DFT results

- (103)-oriented ReRu$_3$Si$_2$ surface in P4/mmm: learned potential, on a structure that it relaxed and DFT didn't N adsorption energy from a machine-learned potential (structure relaxed with the same potential) -1.08 eV, O adsorption energy from a machine-learned potential (structure relaxed with the same potential) -0.87 eV, nitrogen adsorption energy minus oxygen adsorption energy with structures relaxed and evaluated by a machine-learning potential -0.21 eV
- (100)-oriented L10 AgAu surface: r2SCAN meta-GGA γ$_{surf}$ 1.04 J/m^2